Simulation summary

a-InGaZnO4, Zn atom (neighbours O at 1.91, 1.93, 1.96 and 2.00 Å; nearest metal Zn at 2.96 Å; 6.22 Å from the defect) at interstitial H (charge 0; as H on metal; nearest metals Zn at 1.6 Å, In at 2.0 Å, Zn at 2.5 Å, Zn at 2.7 Å and Ga at 3.0 Å) by HSE06 on r2SCAN geometries (remark: a learned potential made the glass; the structure isn't a minimum in HSE06; this form is never the stable one in HSE06) => s contribution to the local spin moment in the PAW sphere 0.000 electrons, p spin population ρ_p inside the atom's PAW sphere 0.000 electrons, d-orbital spin population in the atom's PAW sphere 0.001 electrons